First-principles data

Calculations on a surface Al atom (bonded to 3 N, and to N of the adsorbate; 1.9 Å below the adsorbate-free surface's top heavy atom) beside intact adsorbed aniline on AlN(0001) surface with three F atoms per four surface Al atoms (adsorption density 1.00 nm⁻²) with r²SCAN ΔSCF on r²SCAN+rVV10 geometries (remark: its lab check passed, but had no case like this; the slab has an unscreened polarization field; the slab's own field lowers the top's lines by roughly 0.55 eV against the substrate's; its calibration, in a metal, may not carry over; a bond of the surface opens) yield a binding energy E_b of the aluminum 2p3/2 level with respect to the vacuum level of the surface without adsorbates (calibrated to one measured line) of 80.10 eV.
Calculations on an Al atom (in CH3AlCl; bonded to C and Cl, and to N and Ti of the surface) of the adsorbed product of the step AlMe2Cl → AlMeCl* + Me* on bare TiN(100) (coverage 0.86 per nm²) with r²SCAN ΔSCF on r²SCAN+rVV10 geometries (remark: its lab check passed, but had no case like this; the program warned about the relaxation's electronic state; its calibration, in a metal, may not carry over; the product may have lower forms) yield an Al 2p3/2 binding energy (referenced to the Fermi level, calibrated to one measured line) of 72.98 eV.
Calculations on an Al atom (bonded to 3 C, and to N of the surface) of intact adsorbed AlMe3 on Si(100)-(2×1), with one NH2 and one H on each dimer, and every NH2 on the same side of the row (coverage 0.85 per nm²) with r²SCAN ΔSCF on r²SCAN+rVV10 geometries (remark: its lab check passed, but had no case like this; its calibration, in a metal, may not carry over) yield a binding energy E_b of the aluminum 2p3/2 level with respect to the vacuum level of the surface without adsorbates (calibrated to one measured line) of 76.23 eV.
Calculations on an Al atom (in C2H6Al; bonded to 2 C, and to 2 Si and 2 Ti of the surface) of reacted AlHMe2 (split into C2H6Al (on Si and Ti) and H (on Si and Ti)) on TiSi2(001) (Strukturbericht C54, clean surface) (adsorption density 0.64 nm⁻²) with RPBE ΔSCF on r²SCAN+rVV10 geometries (remark: its lab check passed, but had no case like this; the thin slab distorts; the surface is metastable, as it has a lower form; its calibration, in a metal, may not carry over; other products may be lower) yield an Al 2p3/2 binding energy (referenced to the Fermi level, calibrated to one measured line) of 72.63 eV.
With r²SCAN ΔSCF on r²SCAN+rVV10 geometries, we obtain for a surface Al atom (bonded to 9 Al, and to Co of the adsorbate; 0.1 Å above the adsorbate-free surface's top heavy atom) beside the adsorbed product of the step Co(C5H5)(CO)* → Co(C5H5)* + CO* (earlier: CoCp(CO)2 dissociates at its bond to CO) on bare Al(111) (coverage 0.91 per nm²) (remark: its lab check passed, but had no case like this; the product may have lower forms) an Al 2p3/2 binding energy (referenced to the Fermi level, calibrated to one measured line) of 72.75 eV, an Al 2p3/2 CLS relative to the substrate component of 0.10 eV, an initial-state component of the Al 2p3/2 binding energy shift with respect to the substrate line of 0.12 eV and a final-state (screening) contribution to the Al 2p3/2 binding energy shift from the substrate line of -0.02 eV.
With HSE06 ΔSCF on r²SCAN+rVV10 geometries, we obtain for a surface Al atom (bonded to F and 2 O, and to C of the adsorbate; 1.0 Å below the adsorbate-free surface's top heavy atom) beside intact adsorbed MgCp2 on a-Al2O3 (7.2 F/nm²) (adsorption density 0.90 nm⁻²) (remark: its lab check passed, but had no case like this; one small patch, and a learned potential made the glass; the surface is metastable, as it has a lower form; partly dissociated, with a bond stretched by over 18%; its calibration, in a metal, may not carry over; a bond of the surface opens) a binding energy E_b of the aluminum 2p3/2 level with respect to the vacuum level of the surface without adsorbates (calibrated to one measured line) of 80.99 eV.